| Compound | Space group | Case | Functional | Remark | Principal ²⁷Al hyperfine value (smallest in size) [MHz] | Principal ²⁷Al hyperfine value (middle in size) [MHz] | Principal ²⁷Al hyperfine value (largest in size) [MHz] |
|---|---|---|---|---|---|---|---|
| θ-Al2O3 | C2/m | F on O's site next to a vacancy of O, charge 0, spin 1/2, on the O site with 3 Al at a mean 1.83 Å and the O site with 3 Al at a mean 1.79 Å, about C1 symmetry, nucleus: Al with 2 O at 1.82 to 1.85 Å and 1 Al at 2.46 Å, with the most spin | DFT-HSE06 | the isotropic part lacks core polarization | -19.0 | -20.6 | 80.9 |